{"compound": "wurtzite GaN", "system": "Tc on Ga's site, charge +1, spin 1/2, about Cs symmetry, nucleus: N with 1 Tc at 1.92 Å and 3 Ga at 1.98 to 2.01 Å, 1.92 Å from the atom with the most spin", "method": "PBEsol on HSE06 geometries", "¹⁴N isotropic hyperfine coupling constant [MHz]": -1.50, "¹⁴N dipolar HFCC A_dip (A∥ = A_iso + 2A_dip) [MHz]": 2.47, "¹⁴N NQCC [MHz]": 0.15, "atomic spin population (Voronoi partitioning) [electrons]": 0.049}
{"compound": "wurtzite AlN", "space_group": "P63mc", "system": "Mg on Al's site next to Sc on Al's site, charge 0, spin 1/2, about Cs symmetry, nucleus: N with 2 Al at 1.84 Å, 1 Mg at 1.99 Å and 1 Sc at 2.05 Å, 3.22 Å from the atom with the most spin", "method": "HSE06", "¹⁴N isotropic hyperfine coupling constant [MHz]": 3.17, "¹⁴N dipolar HFCC A_dip (A∥ = A_iso + 2A_dip) [MHz]": 4.04, "¹⁴N NQCC [MHz]": -0.60, "EFG asymmetry (V_xx − V_yy)/V_zz": 0.25, "atomic spin population (Voronoi partitioning) [electrons]": 0.077, "s-orbital spin population in the atom's PAW sphere [electrons]": 0.002}
{"compound": "h-BN", "space_group": "P63/mmc", "system": "C on B's site next to a vacancy of N, at the measured lattice, charge -1, spin 1/2, about C1 symmetry, nucleus: N with 2 B at 1.47 to 1.56 Å and 1 C at 1.60 Å, 1.6 Å from the atom with the most spin", "method": "r2SCAN on HSE06 geometries", "remark": "this charge is never the stable one; in a test radical the isotropic part was over 25% off the all-electron value", "¹⁴N isotropic hyperfine coupling constant [MHz]": 1.25, "¹⁴N dipolar HFCC A_dip (A∥ = A_iso + 2A_dip) [MHz]": 3.12}